Relaxed structures from a DFT study of these cases:
- N on O's site with added H near the interface of amorphous SiO2 on amorphous InGaZnO4
- N on O's site near the interface of amorphous SiO2 on amorphous InGaZnO4

They can include metastable forms and reference structures, such as a clean host or a free molecule. Learned potentials proposed many of the starting structures, and made any amorphous part.

A periodic cell (Ga20HIn20NO149Si35Zn20, charge +5, net moment 1 μB), relaxed in r2SCAN:
246
Lattice="11 0 0 0 11 0 0 0 26.3236" pbc="T T T"
Si 9.295 10.226 0.129
O 4.7 10.346 0.063
O 7.634 10.177 0.228
O 6.673 1.971 0.527
Zn 0.395 5.847 0.466
O 1.558 7.524 0.521
O 9.883 0.667 0.635
Zn 8.716 2.239 0.636
O 4.565 3.765 0.668
O 1.914 10.378 0.692
Ga 6.181 0.238 0.784
O 2.056 2.469 0.766
In 5.321 5.867 0.868
O 9.466 6.136 0.901
O 9.957 9.132 1.148
O 6.409 7.76 1.261
In 0.843 0.921 1.561
Ga 0.829 8.804 1.746
In 8.53 7.644 1.8
Zn 2.88 3.814 2.031
O 0.974 4.777 2.047
O 9.002 3.329 2.187
Zn 5.22 8.951 2.481
O 3.207 8.786 2.636
O 6.036 10.765 2.554
O 4.353 5.596 2.674
Ga 10.667 3.674 2.831
O 0.025 7.608 3.007
O 0.782 10.273 3.077
O 0.446 2.053 3.242
O 5.868 2.865 3.242
Zn 7.787 2.598 3.452
Zn 0.799 5.976 3.643
O 8.181 8.554 3.6
O 3.279 0.709 3.668
Zn 3.732 7.202 3.657
Ga 5.505 4.6 3.758
O 7.047 5.633 3.838
Ga 2.506 10.027 3.821
Zn 7.594 10.335 3.821
O 2.851 3.649 4.012
O 8.58 0.945 4.119
In 5.244 1.103 4.125
O 5.261 8.253 4.386
O 10.435 4.605 4.454
In 10.671 0.696 4.682
O 2.341 6.408 4.71
In 10.013 8.259 4.723
Ga 2.635 2.083 4.917
Zn 6.915 7.41 4.866
In 8.459 4.969 5.245
O 6.377 10.864 5.364
O 7.363 3.143 5.507
O 4.862 4.762 5.516
O 2.501 9.214 5.487
Ga 3.007 4.919 5.585
O 1.534 0.891 5.717
O 9.975 10.03 5.732
O 8.62 6.993 5.79
O 4.279 2.052 5.996
Zn 5.14 9.367 6.033
O 0.214 7.195 6.1
In 7.985 1.17 6.326
O 10.037 1.93 6.295
Zn 10.836 3.7 6.257
Ga 2.006 7.601 6.329
Ga 5.757 3.412 6.511
O 1.834 3.737 6.469
O 3.2 6.332 7.139
O 6.137 7.975 7.097
O 9.381 4.797 7.184
In 2.038 10.521 7.202
Ga 9.954 6.665 7.395
O 4.167 10.248 7.522
O 6.182 1.839 7.582
O 6.354 4.745 7.723
Zn 9.931 9.859 7.666
Ga 4.54 1.046 7.799
Zn 5.137 6.385 7.759
O 7.906 10.634 7.935
O 1.767 8.59 8.064
Ga 7.428 8.764 8.132
Ga 2.087 3.219 8.211
Zn 10.375 1.62 8.299
O 9.182 8.154 8.263
O 8.533 2.219 8.435
O 0.345 10.934 8.405
O 2.866 1.588 8.535
Ga 7.877 3.994 8.529
O 0.316 6.116 8.645
O 0.401 3.173 8.921
Ga 7.106 1.081 9.202
O 2.929 4.627 9.211
In 2.206 6.858 9.196
O 5.178 0.553 9.647
Ga 10.654 4.716 9.609
O 8.837 5.049 9.725
O 4.256 7.288 9.671
In 4.73 9.459 9.802
O 6.773 3.078 9.948
O 6.806 8.859 9.869
Zn 0.995 9.605 9.949
H 5.851 3.363 10.083
O 4.105 3.209 10.457
N 3.192 4.124 10.493
O 2.847 10.166 10.703
In 3.283 1.191 10.777
O 7.756 0.544 10.86
O 10.428 10.305 10.887
O 1.496 7.923 10.998
In 8.454 9.528 11.064
O 6.335 5.873 11.201
Ga 8.143 5.857 11.243
O 0.266 5.036 11.327
O 9.783 2.482 11.407
Ga 4.881 6.884 11.409
Ga 10.668 0.934 11.745
In 7.756 2.476 11.74
O 9.069 7.377 11.703
O 1.385 1.821 11.801
Zn 1.69 3.831 11.759
O 4.776 8.66 12.003
In 0.225 6.963 12.373
O 8.138 4.467 12.49
O 5.931 2.752 12.707
Zn 10.097 3.989 12.682
In 2.697 9.023 12.733
O 4.308 5.781 12.831
O 3.667 1.279 12.879
Zn 6.046 4.742 12.9
O 7.691 9.443 13.056
O 6.02 0.211 13.447
O 9.947 0.203 13.38
Si 5.126 1.571 13.525
O 2.314 4.196 13.543
O 2.125 6.973 13.489
Ga 5.797 9.27 13.509
Zn 8.657 7.885 13.674
O 10.531 8.537 13.661
O 1.403 10.429 13.689
O 10.308 5.64 13.766
Zn 7.976 0.207 13.876
Si 3.019 5.644 13.87
In 1.922 1.968 13.996
O 10.827 2.754 14.107
Si 10.878 10.046 14.118
O 6.391 7.639 14.289
O 4.104 9.423 14.442
O 8.162 2.084 14.493
O 6.412 5.081 14.893
O 4.94 2.156 14.995
Si 9.615 2.591 15.145
Si 9.751 5.547 15.262
O 8.513 6.652 15.316
O 3.515 5.643 15.429
Si 6.835 6.575 15.396
In 6.599 3.17 15.555
O 9.093 4.082 15.647
O 10.408 10.149 15.681
O 2.065 2.047 15.972
Si 4.117 9.785 16.044
O 10.939 5.829 16.264
O 5.494 10.639 16.26
O 9.95 1.642 16.391
O 2.821 10.592 16.535
O 7.991 10.942 16.501
Si 9.621 0.085 16.734
O 6.441 6.904 16.908
O 4.301 8.471 16.936
Si 3.541 5.139 16.978
O 4.604 3.864 17.068
Si 2.457 1.059 17.16
Si 6.577 0.246 17.263
O 6.345 1.927 17.373
O 2.045 4.804 17.496
Si 0.584 5.505 17.701
Si 5.189 7.452 17.807
O 3.785 1.522 18.015
O 4.206 6.188 18.021
Si 4.933 2.614 18.06
O 9.994 10.759 18.248
O 1.285 0.991 18.259
O 0.714 6.974 18.345
O 10.578 4.564 18.549
O 6.485 10.691 18.754
Si 10.95 0.759 19.126
O 5.834 8.151 19.126
O 10.052 2.094 19.343
O 5.372 3.128 19.509
O 2.68 8.117 19.663
Si 10.308 3.607 19.832
Si 1.233 7.404 19.796
Si 5.908 9.627 19.847
O 4.393 9.979 20.284
O 3.097 4.019 20.403
O 0.326 0.103 20.532
O 0.238 8.455 20.516
O 0.626 3.543 20.746
Si 4.66 3.899 20.747
O 1.374 6.065 20.68
O 9.073 4.177 20.751
O 5.218 5.409 20.922
Si 3.385 8.882 20.906
Si 1.772 4.579 21.13
O 6.768 9.756 21.199
Si 0.672 9.774 21.367
O 2.247 9.66 21.741
O 4.117 7.748 21.816
O 4.87 3.071 22.113
Si 5.022 6.455 22.141
Si 8.772 4.037 22.335
O 6.505 6.978 22.471
O 7.444 3.178 22.613
O 1.963 4.642 22.725
Si 6.789 10.431 22.694
O 6.088 0.888 22.77
O 10.887 9.833 22.757
Si 6.05 2.468 23.034
O 10.094 3.417 23.028
O 8.912 8.11 22.997
O 8.368 10.694 22.995
O 8.546 5.472 23.176
Si 7.842 6.967 23.325
O 4.37 5.626 23.41
Si 9.46 9.591 23.409
O 6.129 9.463 23.793
Si 2.915 5.083 23.925
O 5.702 2.811 24.597
Si 10.524 3.427 24.584
O 2.279 6.365 24.718
O 0.705 2.355 24.861
O 2.952 3.754 24.882
O 7.494 7.019 24.936
O 2.838 9.112 25.028
O 9.716 9.725 25.001
O 2.956 0.961 25.159
O 10.833 4.928 25.156
O 9.092 3.141 25.35
Si 2.225 2.414 25.452
In 8.637 5.257 25.573
In 6.065 8.568 25.567
Si 2.72 7.606 25.655
Si 3.096 10.495 25.872
Si 5.852 3.241 26.145
O 4.287 7.304 26.086
O 6.779 4.606 26.309

A periodic cell (Ga20HIn20NO149Si35Zn20, charge +5, net moment 1 μB), relaxed in r2SCAN:
246
Lattice="11 0 0 0 11 0 0 0 26.3236" pbc="T T T"
Si 9.331 10.191 0.136
O 4.692 10.286 0.056
O 7.666 10.121 0.248
O 6.69 1.921 0.526
Zn 0.371 5.815 0.501
O 1.551 7.465 0.494
Zn 8.736 2.199 0.643
Ga 6.191 0.182 0.743
O 9.9 0.633 0.661
O 4.574 3.703 0.655
O 1.918 10.346 0.719
O 2.04 2.443 0.807
In 5.286 5.803 0.86
O 9.446 6.094 0.922
O 9.991 9.082 1.135
O 6.352 7.719 1.236
In 0.846 0.877 1.621
In 8.485 7.647 1.716
Ga 0.89 8.748 1.764
Zn 2.835 3.809 2.074
O 0.941 4.743 2.086
O 8.982 3.315 2.193
Zn 5.113 8.914 2.424
O 5.948 10.727 2.513
O 4.249 5.528 2.643
O 3.068 8.73 2.637
Ga 10.643 3.634 2.865
O 0.051 7.557 3.005
O 0.719 10.23 3.116
O 5.791 2.841 3.228
O 0.394 2.01 3.296
Zn 7.705 2.583 3.391
O 8.142 8.534 3.536
Zn 3.657 7.141 3.637
O 3.159 0.683 3.731
Zn 0.762 5.925 3.705
Zn 7.509 10.3 3.73
Ga 5.422 4.573 3.754
O 6.969 5.605 3.774
Ga 2.428 9.983 3.857
O 8.501 0.919 4.066
In 5.138 1.074 4.064
O 2.795 3.617 4.066
O 5.187 8.211 4.327
O 10.434 4.513 4.526
In 9.981 8.267 4.646
In 10.571 0.714 4.747
O 2.308 6.378 4.763
Zn 6.869 7.394 4.763
Ga 2.555 2.075 5.005
In 8.438 4.949 5.126
O 6.263 10.801 5.297
O 7.314 3.136 5.482
O 4.817 4.755 5.521
O 2.528 9.188 5.531
Ga 2.954 4.875 5.64
O 8.575 6.975 5.721
O 9.862 10.013 5.705
O 1.409 0.916 5.809
O 4.244 2.035 6.023
Zn 4.979 9.332 5.982
O 0.166 7.247 6.079
In 7.812 1.07 6.179
Zn 10.781 3.589 6.42
Ga 1.971 7.566 6.367
O 9.787 1.854 6.476
Ga 5.731 3.411 6.498
O 1.814 3.694 6.556
O 9.266 4.796 7.122
O 6.028 8.005 7.088
O 3.146 6.264 7.192
In 1.971 10.494 7.228
Ga 9.884 6.685 7.33
O 4.093 10.291 7.534
O 6.196 1.825 7.585
Zn 9.95 9.823 7.622
O 6.32 4.758 7.709
Zn 5.081 6.383 7.744
Ga 4.481 1.101 7.79
O 7.873 10.659 7.884
Ga 7.379 8.784 8.031
O 1.761 8.557 8.1
O 9.105 8.167 8.21
Ga 2.011 3.344 8.381
Ga 7.943 4.157 8.364
O 0.278 10.93 8.439
Zn 10.148 1.57 8.456
O 0.168 6.189 8.62
O 2.947 1.777 8.695
O 0.173 3.195 8.726
O 8.282 2.419 9.034
Ga 7.028 0.862 9.14
In 2.136 6.755 9.227
O 5.178 0.501 9.619
O 2.32 4.66 9.62
Ga 10.697 4.75 9.626
O 8.839 5.035 9.731
O 4.213 7.238 9.668
In 4.639 9.407 9.722
O 6.818 8.899 9.809
Zn 1.006 9.567 9.972
O 5.932 3.459 10.069
H 6.729 7.549 10.321
N 4.966 4.044 10.573
O 2.861 10.155 10.711
O 7.715 0.5 10.829
In 3.343 1.176 10.807
O 6.596 6.618 10.774
O 10.486 10.344 10.92
O 4.042 3.292 11.006
O 1.508 7.903 11.02
In 8.544 9.532 11.042
Ga 8.252 5.937 11.215
In 7.809 2.567 11.312
Zn 1.974 3.983 11.443
O 0.238 5.004 11.379
Ga 4.861 6.799 11.377
O 9.822 2.437 11.547
O 9.199 7.414 11.697
Ga 10.798 0.928 11.839
O 1.475 1.879 11.79
O 4.809 8.59 11.999
O 7.927 4.513 12.303
In 0.291 6.919 12.417
O 6.134 2.6 12.609
Zn 10.205 3.928 12.71
In 2.768 9.008 12.718
O 4.559 5.698 12.843
O 3.778 1.241 12.909
O 7.753 9.426 12.996
Zn 6.137 4.525 13.125
O 2.443 4.205 13.349
O 10.04 0.16 13.432
O 2.298 6.906 13.413
O 6.087 0.134 13.534
Si 5.265 1.531 13.507
Ga 5.872 9.206 13.489
Zn 8.051 0.252 13.731
Zn 8.704 7.882 13.695
O 10.59 8.459 13.737
O 1.464 10.339 13.685
Si 3.172 5.59 13.822
O 10.213 5.586 13.756
In 2.055 2.108 13.942
O 10.932 2.756 14.171
Si 10.954 9.98 14.162
O 6.581 7.571 14.253
O 4.201 9.328 14.462
O 8.27 2.034 14.562
O 5.106 2.278 14.911
O 6.532 5.033 15.015
Si 9.719 2.53 15.195
Si 9.8 5.492 15.307
O 3.606 5.526 15.389
Si 6.946 6.555 15.448
O 8.611 6.622 15.459
In 6.788 3.105 15.681
O 9.164 4.019 15.72
O 10.479 10.08 15.722
O 2.214 2.095 15.928
Si 4.174 9.771 16.042
O 0.073 5.735 16.213
O 5.546 10.629 16.278
O 10.054 1.572 16.43
O 2.871 10.607 16.462
O 8.062 10.89 16.59
Si 9.692 0.018 16.772
O 6.47 6.976 16.905
Si 3.623 5.073 16.964
O 4.302 8.495 17.001
Si 2.525 1.069 17.11
O 4.69 3.816 17.097
Si 6.635 0.186 17.305
O 6.411 1.874 17.428
O 2.129 4.746 17.488
Si 0.667 5.443 17.685
Si 5.207 7.453 17.823
O 3.843 1.478 18.012
O 4.261 6.157 17.982
Si 4.99 2.565 18.092
O 1.334 1.013 18.188
O 0.775 6.915 18.326
O 10.093 10.694 18.281
O 10.647 4.511 18.53
O 6.491 10.637 18.791
Si 0.043 0.735 19.11
O 5.845 8.1 19.169
O 10.109 2.046 19.34
O 5.415 3.079 19.542
O 2.718 8.05 19.685
Si 10.361 3.562 19.823
Si 1.256 7.362 19.789
Si 5.922 9.576 19.887
O 4.41 9.922 20.338
O 3.139 4.032 20.377
O 0.481 0.091 20.504
O 0.264 8.439 20.475
O 0.678 3.493 20.737
O 9.123 4.135 20.738
O 1.356 6.029 20.691
Si 4.69 3.87 20.761
Si 3.407 8.811 20.942
O 5.28 5.365 20.951
Si 1.804 4.549 21.122
O 6.798 9.703 21.227
Si 0.709 9.742 21.349
O 2.262 9.566 21.784
O 4.133 7.676 21.85
O 4.867 3.036 22.126
Si 5.059 6.401 22.175
Si 8.799 4.005 22.323
O 6.527 6.959 22.508
O 7.455 3.161 22.587
O 6.103 0.862 22.742
O 2.012 4.58 22.712
O 10.876 9.838 22.707
Si 6.797 10.403 22.709
Si 6.068 2.438 23.025
O 10.111 3.381 23.031
O 8.938 8.091 23.011
O 8.369 10.673 23.027
O 8.578 5.444 23.157
Si 7.882 6.935 23.335
O 4.406 5.565 23.439
Si 9.479 9.579 23.411
O 6.112 9.46 23.812
Si 2.931 5.042 23.928
O 5.731 2.762 24.591
Si 10.529 3.388 24.593
O 2.268 6.349 24.652
O 0.709 2.32 24.882
O 2.938 3.735 24.915
O 7.53 6.986 24.945
O 2.813 9.086 25.029
O 9.765 9.728 24.996
O 2.957 0.94 25.195
O 10.831 4.887 25.177
O 9.091 3.092 25.346
Si 2.22 2.39 25.492
In 6.031 8.493 25.542
In 8.64 5.206 25.588
Si 2.697 7.565 25.623
Si 3.085 10.46 25.882
Si 5.866 3.193 26.14
O 4.261 7.246 26.057
O 6.78 4.566 26.305

A periodic cell (Ga20HIn20NO149Si35Zn20, charge +6), relaxed in r2SCAN:
246
Lattice="11 0 0 0 11 0 0 0 26.3236" pbc="T T T"
Si 9.294 10.22 0.121
O 4.702 10.333 0.067
O 7.636 10.165 0.225
O 6.679 1.962 0.529
Zn 0.408 5.831 0.451
O 1.56 7.513 0.516
O 9.883 0.656 0.641
Zn 8.718 2.232 0.618
O 4.575 3.752 0.669
O 1.916 10.362 0.693
Ga 6.185 0.23 0.77
O 2.057 2.459 0.762
In 5.328 5.856 0.848
O 9.478 6.112 0.902
O 9.954 9.123 1.142
O 6.417 7.748 1.255
In 0.842 0.913 1.547
Ga 0.81 8.797 1.713
In 8.531 7.628 1.773
Zn 2.897 3.811 2.008
O 0.994 4.764 2.046
O 9.027 3.29 2.191
Zn 5.249 8.936 2.461
O 3.257 8.758 2.605
O 6.054 10.758 2.55
O 4.366 5.574 2.663
Ga 10.69 3.655 2.819
O 0.049 7.604 3.001
O 0.797 10.264 3.07
O 0.484 2.04 3.255
O 5.891 2.841 3.256
Zn 7.811 2.568 3.451
Zn 0.815 5.971 3.628
Zn 3.764 7.183 3.639
O 8.207 8.547 3.585
O 3.296 0.669 3.691
Ga 5.521 4.583 3.741
O 7.059 5.62 3.812
Ga 2.526 9.978 3.772
Zn 7.605 10.323 3.803
O 2.876 3.627 4.013
O 8.605 0.916 4.144
In 5.264 1.077 4.118
O 10.436 4.593 4.438
O 5.279 8.246 4.391
In 10.701 0.681 4.684
O 2.373 6.386 4.696
In 10.031 8.246 4.712
Zn 6.938 7.407 4.814
Ga 2.656 2.049 4.883
In 8.462 4.965 5.22
O 2.502 9.176 5.445
O 6.391 10.851 5.37
O 7.379 3.128 5.519
O 4.886 4.758 5.509
Ga 3.031 4.891 5.56
O 1.542 0.95 5.783
O 8.614 6.988 5.782
O 10.098 9.998 5.758
O 4.279 2.056 6.023
Zn 5.155 9.363 6.037
O 0.217 7.119 6.057
Zn 10.816 3.691 6.21
In 7.998 1.156 6.326
O 10.052 1.913 6.305
Ga 2.008 7.549 6.293
Ga 5.766 3.39 6.505
O 1.809 3.785 6.476
O 6.123 7.995 7.139
In 2.013 10.455 7.134
O 9.374 4.785 7.177
O 3.206 6.3 7.16
Ga 9.962 6.652 7.375
O 4.134 10.257 7.522
O 6.191 1.807 7.599
O 6.346 4.721 7.727
Zn 5.151 6.366 7.665
Zn 9.96 9.847 7.688
Ga 4.534 1.043 7.806
O 7.938 10.626 7.943
O 1.716 8.562 7.984
Ga 2.018 3.158 8.148
Ga 7.447 8.758 8.149
Zn 10.377 1.605 8.304
O 9.2 8.138 8.255
O 8.549 2.221 8.433
O 0.389 10.938 8.428
Ga 7.912 4.007 8.498
O 0.337 6.092 8.624
O 2.947 1.699 8.652
O 0.407 3.164 8.973
Ga 7.123 1.092 9.195
In 2.164 6.944 9.204
O 2.929 4.625 9.308
Ga 10.648 4.731 9.616
O 5.141 0.555 9.681
O 8.837 5.08 9.713
O 4.201 7.304 9.712
In 4.734 9.447 9.804
O 6.811 3.1 9.934
O 6.809 8.865 9.883
H 5.924 3.46 10.045
Zn 0.954 9.657 9.992
O 4.096 3.338 10.531
N 3.142 4.095 10.47
O 2.825 10.119 10.715
In 3.262 1.118 10.805
O 7.732 0.564 10.859
O 10.379 10.348 10.893
O 1.426 7.954 10.992
In 8.421 9.554 11.108
O 6.31 5.874 11.178
Ga 8.119 5.88 11.228
O 0.262 5.053 11.33
O 9.771 2.514 11.421
Ga 4.882 6.913 11.429
O 9.039 7.396 11.717
Ga 10.63 0.958 11.771
O 1.378 1.813 11.79
In 7.741 2.482 11.757
Zn 1.587 3.789 11.828
O 4.777 8.682 12.021
In 0.198 6.979 12.381
O 8.111 4.49 12.48
O 5.89 2.769 12.655
Zn 10.049 4.02 12.705
O 4.276 5.752 12.79
In 2.688 9.02 12.764
O 3.654 1.296 12.869
Zn 6.048 4.759 12.914
O 7.686 9.469 13.108
O 6.009 0.233 13.447
O 9.926 0.223 13.403
Si 5.12 1.595 13.511
O 2.306 4.184 13.547
O 2.119 6.971 13.473
Ga 5.787 9.29 13.534
Zn 8.652 7.901 13.694
O 10.531 8.561 13.661
O 1.392 10.464 13.692
O 10.295 5.66 13.774
Si 3.009 5.636 13.864
Zn 7.952 0.217 13.978
In 1.907 1.93 14.027
O 10.815 2.764 14.101
Si 10.867 10.068 14.13
O 6.362 7.634 14.278
O 8.138 2.124 14.493
O 4.085 9.434 14.452
O 6.408 5.089 14.891
O 4.926 2.189 14.972
Si 9.601 2.613 15.147
Si 9.745 5.572 15.278
O 8.501 6.672 15.317
O 3.522 5.639 15.414
Si 6.821 6.586 15.396
In 6.57 3.191 15.596
O 9.094 4.104 15.654
O 10.41 10.161 15.694
O 2.057 2.059 15.993
Si 4.103 9.793 16.059
O 5.483 10.65 16.248
O 10.937 5.863 16.267
O 9.936 1.655 16.384
O 2.808 10.604 16.541
O 7.98 10.957 16.464
Si 9.611 0.1 16.738
O 6.428 6.914 16.905
O 4.294 8.482 16.947
Si 3.538 5.138 16.97
O 4.607 3.862 17.066
Si 2.442 1.064 17.183
Si 6.57 0.245 17.257
O 6.331 1.925 17.377
O 2.039 4.802 17.473
Si 0.587 5.518 17.701
Si 5.179 7.455 17.816
O 3.771 1.529 18.032
O 4.197 6.188 18.012
Si 4.922 2.617 18.077
O 1.26 0.987 18.265
O 0.74 6.98 18.348
O 9.958 10.778 18.256
O 10.577 4.576 18.541
O 6.497 10.675 18.739
Si 10.925 0.769 19.139
O 5.833 8.145 19.132
O 10.036 2.111 19.341
O 5.377 3.138 19.514
O 2.699 8.117 19.672
Si 10.304 3.623 19.828
Si 1.249 7.409 19.803
Si 5.919 9.623 19.849
O 4.407 9.986 20.285
O 3.097 4.019 20.395
O 0.303 0.11 20.541
O 0.252 8.463 20.512
O 0.625 3.549 20.735
O 9.074 4.197 20.749
O 1.381 6.069 20.688
Si 4.658 3.909 20.752
O 5.208 5.422 20.923
Si 3.395 8.895 20.913
Si 1.774 4.579 21.127
O 6.786 9.755 21.194
Si 0.676 9.782 21.367
O 2.254 9.684 21.733
O 4.122 7.764 21.834
O 4.87 3.079 22.116
Si 5.021 6.464 22.147
Si 8.775 4.041 22.332
O 6.507 6.976 22.479
O 7.445 3.186 22.608
O 1.969 4.627 22.723
Si 6.799 10.435 22.688
O 6.096 0.891 22.753
O 10.897 9.828 22.761
Si 6.055 2.468 23.026
O 10.098 3.413 23.018
O 8.916 8.111 22.995
O 8.377 10.696 22.997
O 8.553 5.472 23.184
Si 7.848 6.968 23.325
O 4.371 5.628 23.414
Si 9.468 9.591 23.405
O 6.131 9.474 23.788
Si 2.919 5.072 23.923
O 5.708 2.799 24.594
Si 10.53 3.414 24.573
O 2.278 6.349 24.722
O 0.709 2.341 24.855
O 2.958 3.744 24.884
O 7.501 7.02 24.94
O 2.841 9.101 25.024
O 9.723 9.721 24.999
O 2.959 0.949 25.161
O 10.841 4.913 25.151
O 9.096 3.131 25.339
Si 2.228 2.403 25.445
In 6.064 8.559 25.55
In 8.646 5.248 25.559
Si 2.723 7.595 25.649
Si 3.099 10.482 25.869
Si 5.86 3.23 26.138
O 4.292 7.298 26.081
O 6.789 4.594 26.305

A periodic cell (Ga20HIn20NO149Si35Zn20, charge +4), relaxed in r2SCAN:
246
Lattice="11 0 0 0 11 0 0 0 26.3236" pbc="T T T"
O 4.688 10.371 0.047
Si 9.266 10.227 0.117
O 7.605 10.197 0.192
O 6.656 1.988 0.526
Zn 0.386 5.853 0.46
O 1.539 7.546 0.524
O 9.859 0.67 0.609
Zn 8.7 2.248 0.646
O 4.542 3.786 0.665
O 1.898 10.399 0.667
Ga 6.16 0.257 0.783
O 2.049 2.476 0.758
In 5.314 5.886 0.881
O 9.461 6.152 0.89
O 9.918 9.141 1.147
O 6.424 7.769 1.266
In 0.823 0.928 1.545
Ga 0.777 8.812 1.745
In 8.541 7.623 1.863
Zn 2.862 3.818 2.042
O 0.96 4.793 2.035
O 8.986 3.364 2.174
Zn 5.246 8.966 2.504
O 3.235 8.82 2.624
O 6.04 10.789 2.551
O 4.364 5.626 2.684
Ga 10.653 3.691 2.828
O 10.958 7.608 2.997
O 0.774 10.276 3.045
O 0.418 2.062 3.209
O 5.864 2.9 3.224
Zn 7.781 2.634 3.458
Zn 0.77 5.988 3.648
O 8.166 8.581 3.626
O 3.273 0.747 3.662
Zn 3.724 7.233 3.658
Ga 5.521 4.634 3.766
O 7.068 5.665 3.849
Ga 2.506 10.062 3.791
Zn 7.607 10.371 3.824
O 2.825 3.686 4.008
O 8.588 0.984 4.103
In 5.24 1.138 4.125
O 5.259 8.272 4.394
O 10.439 4.61 4.456
In 10.663 0.742 4.693
O 2.319 6.439 4.676
In 10.006 8.29 4.747
Ga 2.644 2.133 4.94
Zn 6.903 7.426 4.926
In 8.473 4.983 5.274
O 2.417 9.254 5.45
O 6.395 10.904 5.351
O 7.351 3.171 5.496
O 4.859 4.796 5.508
Ga 3.002 4.973 5.591
O 1.521 0.94 5.7
O 9.97 10.069 5.735
O 8.626 7.013 5.805
O 4.3 2.091 5.964
Zn 5.153 9.406 6.021
O 0.209 7.21 6.099
In 7.979 1.21 6.338
O 10.021 1.976 6.296
Zn 10.876 3.734 6.311
Ga 1.993 7.649 6.309
Ga 5.745 3.444 6.51
O 1.874 3.765 6.497
O 3.202 6.394 7.076
O 6.16 7.992 7.059
O 9.405 4.823 7.188
In 2.037 10.566 7.184
Ga 9.949 6.688 7.406
O 4.144 10.308 7.414
O 6.182 1.876 7.578
O 6.349 4.772 7.725
Zn 9.945 9.896 7.679
Ga 4.554 1.057 7.797
Zn 5.122 6.428 7.79
O 7.907 10.661 7.929
O 1.76 8.626 8.063
Ga 7.428 8.794 8.115
Zn 10.383 1.664 8.303
Ga 2.153 3.309 8.285
O 9.186 8.194 8.258
O 0.355 10.981 8.394
O 2.895 1.634 8.517
O 8.523 2.23 8.456
Ga 7.81 3.977 8.589
O 0.279 6.166 8.675
O 0.412 3.217 8.884
Ga 7.105 1.068 9.221
O 2.946 4.747 9.19
In 2.207 6.856 9.155
O 5.214 0.514 9.616
Ga 10.646 4.73 9.61
O 4.28 7.301 9.587
O 8.818 5.029 9.738
O 6.847 8.861 9.861
Zn 1.07 9.625 9.941
O 6.722 3.051 9.976
In 4.78 9.427 9.956
H 5.766 3.308 10.147
O 4.192 3.3 10.508
N 3.413 4.439 10.601
O 2.895 10.229 10.727
In 3.325 1.299 10.758
O 7.777 0.526 10.879
O 10.481 10.303 10.864
O 1.544 7.92 10.999
In 8.516 9.5 11.029
O 6.314 5.829 11.236
O 0.282 5.026 11.325
Ga 8.118 5.842 11.254
Ga 4.683 6.576 11.298
O 9.794 2.468 11.387
Ga 10.718 0.941 11.728
In 7.769 2.483 11.73
Zn 1.852 3.943 11.683
O 9.083 7.346 11.684
O 1.408 1.883 11.785
O 4.741 8.482 11.988
In 0.235 6.948 12.356
O 8.159 4.454 12.508
Zn 10.149 3.966 12.655
In 2.714 8.989 12.717
O 5.993 2.722 12.807
O 3.677 1.3 12.889
Zn 6.068 4.733 12.944
O 4.344 5.763 12.98
O 7.677 9.391 12.983
O 9.957 0.172 13.342
O 5.994 0.14 13.415
Ga 5.796 9.158 13.448
Si 5.136 1.521 13.549
O 2.116 6.952 13.502
O 2.281 4.207 13.573
O 10.501 8.502 13.646
Zn 7.965 0.173 13.738
Zn 8.634 7.84 13.664
O 1.403 10.365 13.665
O 10.311 5.618 13.759
Si 3.005 5.636 13.933
In 1.942 2.039 13.964
O 10.836 2.718 14.09
Si 10.877 10.01 14.088
O 6.496 7.612 14.327
O 4.138 9.357 14.435
O 8.188 2.004 14.487
O 4.964 2.07 15.04
O 6.432 5.048 14.953
Si 9.633 2.533 15.128
Si 9.776 5.488 15.256
Si 6.886 6.534 15.444
O 8.558 6.598 15.381
In 6.638 3.108 15.513
O 3.456 5.641 15.504
O 9.103 4.022 15.628
O 10.401 10.115 15.654
O 2.083 2.026 15.951
Si 4.144 9.746 16.028
O 10.992 5.721 16.244
O 5.516 10.595 16.272
O 9.977 1.603 16.387
O 2.844 10.562 16.502
O 8.007 10.911 16.554
Si 9.634 0.046 16.723
O 6.46 6.887 16.943
O 4.305 8.439 16.941
Si 3.535 5.119 17.037
Si 2.482 1.03 17.125
O 4.587 3.843 17.091
Si 6.585 0.225 17.275
O 6.362 1.909 17.379
O 2.052 4.78 17.596
Si 0.578 5.466 17.714
Si 5.197 7.433 17.822
O 3.807 1.477 17.995
Si 4.942 2.583 18.051
O 4.222 6.169 18.066
O 1.318 0.968 18.238
O 10.042 10.717 18.233
O 0.659 6.957 18.327
O 10.555 4.542 18.562
O 6.463 10.693 18.775
Si 10.985 0.73 19.101
O 5.827 8.145 19.144
O 10.078 2.059 19.335
O 5.356 3.083 19.517
O 2.635 8.118 19.633
Si 10.302 3.572 19.835
Si 1.193 7.395 19.77
Si 5.885 9.624 19.855
O 4.363 9.96 20.287
O 3.087 4.011 20.419
O 0.361 0.083 20.515
O 0.203 8.437 20.511
O 1.355 6.054 20.649
Si 4.651 3.867 20.748
O 9.053 4.125 20.746
O 0.614 3.534 20.761
O 5.233 5.368 20.925
Si 3.357 8.852 20.887
Si 1.758 4.58 21.128
O 6.738 9.759 21.212
Si 0.656 9.751 21.36
O 4.093 7.702 21.771
O 2.224 9.605 21.752
O 4.848 3.044 22.12
Si 5.015 6.432 22.124
Si 8.751 4.017 22.332
O 6.49 6.977 22.449
O 7.423 3.159 22.619
O 1.94 4.679 22.723
O 10.857 9.835 22.741
Si 6.762 10.419 22.71
O 6.062 0.875 22.81
O 10.074 3.407 23.031
O 8.897 8.1 22.983
O 8.341 10.682 23.008
Si 6.027 2.458 23.05
O 8.524 5.462 23.151
Si 7.824 6.956 23.309
O 4.361 5.623 23.404
Si 9.439 9.58 23.405
O 6.104 9.435 23.793
Si 2.902 5.097 23.926
O 5.681 2.827 24.605
Si 10.507 3.436 24.587
O 2.279 6.376 24.733
O 0.688 2.366 24.863
O 2.935 3.761 24.869
O 7.476 7.009 24.917
O 2.831 9.122 25.022
O 9.701 9.704 24.997
O 2.944 0.975 25.136
O 10.817 4.942 25.142
Si 2.212 2.423 25.447
O 9.077 3.154 25.357
In 8.62 5.267 25.579
In 6.073 8.578 25.588
Si 2.714 7.625 25.668
Si 3.085 10.511 25.86
O 4.279 7.324 26.1
Si 5.832 3.258 26.153
O 6.762 4.62 26.313
